rVV10 gives a sulfur-on-selenium substitution (site 1 of 4) in triclinic Pt5 Se8 Te2 in P1̄, triclinic (substitution level 1/16) a ΔE_sub of -0.12 eV. SevenNet-l3i5 (machine-learned potential) predicts that a carbon-on-nitrogen substitution in orthorhombic Ge1 N1 Zr3 in Cmcm, orthorhombic (substitution level 1/6) has a ΔE_sub of 1.64 eV. WC gives Ru substituting for Ge in hexagonal-diamond Ge in P63/mmc (1 in 48) (remark: doubtful: it includes the strain energy of another functional's geometry) a ΔE_sub of 1.52 eV. HSE06 gives a beryllium-on-iron substitution in α-FeSi₂ (substitution level 1/8) a ΔE_sub of 1.74 eV. PET-OMat-S (machine-learned potential) predicts that a niobium-on-titanium substitution in tetragonal Co1 Fe1 Sb2 Ti2 in P4̄m2, tetragonal (substitution level 1/8) has a ΔE_sub of 0.14 eV. r2SCAN predicts that a palladium-on-gold substitution (next to 2 Au and 8 Cu) in tetragonal Al1 Au5 Cu4 in P4/mmm, tetragonal (substitution level 1/20) has a ΔE_sub of -0.24 eV. r2SCAN gives Mn substituting for Ti in Ti2TaNbCo12 in P4/mmm (1 in 4) (remark: doubtful: the cells may be in different spin or electronic states, so their differences needn't come from the stated change) a ΔE_sub of 2.16 eV. LDA gives a silver-on-aluminum substitution (next to 3 C) in rhombohedral Al8 C3 N4 in R3̄m, rhombohedral (substitution level 1/24) (remark: doubtful: it includes the strain energy of another functional's geometry) a ΔE_sub of 5.40 eV. PBEsol gives an aluminum-on-gallium substitution in tetragonal Ga2 Hg1 Po4 in I4̄2m, tetragonal (substitution level 1/10) a ΔE_sub of -0.09 eV. rVV10 gives an oxygen-on-nitrogen substitution in r-BN in R3m, rhombohedral (substitution level 1/32) a ΔE_sub of 1.38 eV. BEEF-vdW predicts that a substitutional cobalt atom in bcc V (substitution level 1/32) (remark: doubtful: it includes the strain energy of another functional's geometry) has a ΔE_sub of -0.63 eV. PET-OMat-S (machine-learned potential) gives an antimony-on-selenium substitution (site 7 of 8) in trigonal Hf1 Se8 Sn2 Zr1 in P3m1, trigonal (substitution level 1/32) (remark: doubtful: it includes the strain energy of another functional's geometry) a ΔE_sub of 2.51 eV. HSE06 gives a zinc-on-silver substitution in tetragonal Ag1 Cu2 Ni3 Sn2 in P4̄m2, tetragonal (substitution level 1/4) a ΔE_sub of -0.26 eV. r2SCAN gives a niobium-on-tantalum substitution (site 3 of 3) in rhombohedral C3 Hf1 Ta3 in R3m, rhombohedral (substitution level 1/12) a ΔE_sub of 0.07 eV. PBEsol gives a silicon-on-gallium substitution in hexagonal As3 Ga3 Sc10 in P6̄2m, hexagonal (substitution level 1/6) a ΔE_sub of -0.67 eV. PBEsol gives a scandium-on-barium substitution in monoclinic Ba1 O3 Ti1 in P2₁/m, monoclinic (substitution level 1/6) a ΔE_sub of 0.43 eV. r2SCAN gives an iridium-on-platinum substitution in trigonal In3 Pt2 in P3̄m1, trigonal (substitution level 1/12) a ΔE_sub of 0.74 eV. PET-OMat-S (machine-learned potential) gives a chromium-on-copper substitution in chalcostibite CuSbS₂ in Pnma, orthorhombic (substitution level 1/8) a ΔE_sub of 0.50 eV. r2SCAN predicts that a cadmium-on-magnesium substitution in tetragonal Ir2 Mg1 Sc3 in P4/mmm, tetragonal (substitution level 1/4) has a ΔE_sub of -0.48 eV. PBEsol predicts that a sulfur-on-phosphorus substitution (site 2 of 3) in tetragonal Ni3 P4 Ru1 Y2 in P4̄m2, tetragonal (substitution level 1/16) has a ΔE_sub of 0.39 eV. HSE06 predicts that Fe substituting for Al in HfZrInAl in P4mm (1 in 8) (remark: doubtful: it includes the strain energy of another functional's geometry) has a ΔE_sub of 1.13 eV. PET-MAD-S 1.6 (machine-learned potential) predicts that a gallium-on-gold substitution (7-fold site) in monoclinic Au4 Sb1 Sn2 in P2₁/m, monoclinic (substitution level 1/16) has a ΔE_sub of 0.20 eV. HSE06 gives a hafnium-on-zirconium substitution (6-fold site) in monoclinic C4 Sc2 Zr3 in C2/m, monoclinic (substitution level 1/9) a ΔE_sub of -0.09 eV. PBEsol predicts that a scandium-on-titanium substitution in tetragonal Cu4 In2 Mg1 Ti1 in P4/mmm, tetragonal (substitution level 1/4) has a ΔE_sub of -0.64 eV.